First-principles data

DFT-r2SCAN predicts that the (112) surface of PaCo2 (I41/amd) has an E_surf of 1.14 J m⁻².

DFT-r2SCAN predicts that a Pr3Lu3CrSbTe(0001) slab (No. 189) has an E_surf of 0.97 J m⁻².

DFT-r2SCAN gives a Lu2Ta3ReRu8OsSn5(101) slab (No. 119) an E_surf of 2.23 J m⁻².

DFT-r2SCAN predicts that a SrI2-type calcium dichloride(210) slab has an E_surf of 0.31 J m⁻².

DFT-r2SCAN gives a PbBiOF3(102) slab (No. 129) an E_surf of 0.32 J m⁻².

DFT-r2SCAN gives the (101) surface of Lu-Mn-Al compound LuMn2Al4 (No. 139) an E_surf of 1.52 J m⁻².

r2SCAN+rVV10 predicts that a LaSbS(110) slab (No. 11) has an E_surf of 0.81 J m⁻².

DFT-r2SCAN gives the (11-24) surface of manganese rhodium germanide MnRhGe (No. 194) an E_surf of 1.29 J m⁻².

DFT-r2SCAN predicts that a Ca3LaNi2Co2N4(001) slab (No. 35) has an E_surf of 1.40 J m⁻².

DFT-PBEsol gives the (101) surface of chromium iron boride CrFeB2 (No. 26) an E_surf of 3.47 J m⁻².

DFT-r2SCAN gives the (10-13) surface of beryllium tungsten nitride BeWN2 (No. 186) (remark: may be polar) an E_surf of 2.94 J m⁻².

DFT-r2SCAN gives the (001) surface of manganese aluminum nitride MnAl3N4 (No. 6) an E_surf of 1.91 J m⁻².

DFT-r2SCAN gives the (331) surface of Zr-Nb-Ni compound Zr3NbNi2 (No. 227) (no spin) an E_surf of 2.10 J m⁻².

DFT-r2SCAN gives the (100) surface of SbO2 (antimony(III,V) oxide) (No. 9) an E_surf of 0.26 J m⁻².

r2SCAN+U predicts that the (11-20) surface of NdFeO3 (R-3c) has an E_surf of 1.24 J m⁻².

DFT-r2SCAN predicts that the (100) surface of yttrium magnesium iridium silicide Y4MgIrSi2 (No. 140) has an E_surf of 1.20 J m⁻².